* Ag₃SeF₂ in Immm: r²SCAN+rVV10 shear modulus 9 GPa, Young's modulus 25 GPa
* CaPd₃As₂ in C2/m: r2SCAN density 7.83 g/cm³, energy above competing phases -28 meV/atom, cohesive energy 4.13 eV/atom, states at Fermi level 0.40 per eV per atom
* K3Ho(PO4)2 in P21/m: r2SCAN formation energy -2.8 eV per atom
* BaPt2Al in P63/mmc: r2SCAN bulk modulus 70 GPa
* Cu₂GeSeS₂ in Cmc2₁: the study of doping limits (r²SCAN, against HSE06's band edges) n-type doping limit below the conduction-band bottom 0.33 eV, p-type doping limit above the valence-band top -0.37 eV, lower doping limit -0.37 eV
* Sc2Ti4O9 in P-3c1: r2SCAN formation energy -3.3 eV per atom
* Ti₃O₂(10-14) surface in R-3c: r2SCAN surface energy 2.1 J/m²
* KAgO in I4/mmm: HSE06 theoretical band gap 3.0 eV
* HfTe in R-3m: r²SCAN+rVV10 (remark: the magnetic order is undecided) largest atomic moment 0.09 μB, magnetisation 0.06 T, size of the spin polarisation at Fermi level 29 %, lead of parallel spins over the best other order 2 meV per magnetic atom
* Sr₂NiTaO₆(121) surface in I4/m: r2SCAN surface energy 1.2 J/m²
* tetragonal silicon disulfide in I-42d, boron dopant on a silicon site (B_{Si}): the study of a defect (r²SCAN, against HSE06's band edges) defect's formation energy in mid-gap, under the growth that favours it 0.48 eV
* K2Si in R-3m, (10-17) surface: r²SCAN+rVV10 surface energy 0.3 J/m²
* Zn3BeSe4 in P-43m: r²SCAN+rVV10 formation energy -0.8 eV per atom
* Cu₁₂(CO₄)(PO₄)₃ in P3m1: r2SCAN formation energy -1.1 eV per atom
* monoclinic Sr₂ScSbO₆: r2SCAN elongation of the equilibrium shape 1.01, flatness of the equilibrium shape 1.026, share of the equilibrium shape on its main form of face 30 %, mean surface energy of the equilibrium shape 1.40 J/m², formation energy of a 5 nm particle -2.817 eV per atom, sphericity of the equilibrium shape 0.93
* Aurivillius-phase barium bismuth tantalate(101) surface in I4/mmm: r2SCAN surface energy 1.0 J/m²
* Cs8Cu16AuV7Se32 in P1: r²SCAN+rVV10 (remark: the magnetic order is undecided) largest atomic moment 0.25 μB, magnetisation 0.01 T, lead of parallel spins over the best other order 0.0 meV per magnetic atom
* Ag8Cd3Ge4WTe12Se4 in Cm, (001) surface: r²SCAN+rVV10 surface energy 0.3 J/m²
* SrCo₂Nb₂O₈ in I4₁/acd: r²SCAN+U magnetic moment 0.0 μB per atom
* Zr₄SiAs(021) surface in Pmc2₁: r2SCAN surface energy 1.7 J/m²
* Ba₁₈Sr₃₅PbO₅₄ in P1: r2SCAN density 5.50 g/cm³, energy above competing phases 25 meV/atom, cohesive energy 5.22 eV/atom
* gallium tantalate in C2/m: HSE06 volume 12 Å³ per atom
* BiAlO3 in Pcca: G0W0@r²SCAN (with r²SCAN's spin-orbit coupling added) theoretical least direct gap by G0W0 with spin-orbit coupling 3.96 eV, theoretical excess of the least direct gap over the band gap by G0W0 with spin-orbit coupling 0.11 eV
* BaCuBr₃ in P2₁/c: r²SCAN+rVV10 shear modulus 10 GPa, Young's modulus 27 GPa
* Hf₅Te₄ in I4/m: r2SCAN volume 24 Å³ per atom
* Sc₂GeO₅ in C2/c: r2SCAN shear modulus 67 GPa, Young's modulus 176 GPa
* TcNi2 in Immm: r2SCAN bulk modulus 272 GPa
* Cd4TeS3 in P-43m, (110) surface: r2SCAN surface energy 0.4 J/m²
* Al₂SeS₂ in I4₁md: r²SCAN+rVV10 volume 24 Å³ per atom
* Al₅Sb₃Te₃(22-1) surface in Cm: r²SCAN+rVV10 surface energy 0.7 J/m²
* FeSbSe in P21/c, Co on Fe's site: the study of a defect (r²SCAN, against HSE06's band edges) defect's formation energy in mid-gap, under the growth that favours it -0.19 eV
* La₄Ge₇(011) surface in C222₁: r2SCAN work function 3.4 eV